Calculated properties

With mBEEF, we obtain for In4Sb2Te9 (space group C2/m) (remark: doubtful: it includes the strain energy of another functional's geometry) an energy relative to the composition-weighted average of Sb2Te3 and In2Te3 in their P-3m1 forms of -21.91 meV atom⁻¹.
Calculations on InSb5Te9 (space group P31m) with mBEEF (remark: doubtful: it includes the strain energy of another functional's geometry) yield an energy relative to the composition-weighted average of Sb2Te3 and In2Te3 in their P-3m1 forms of -5.580 meV atom⁻¹.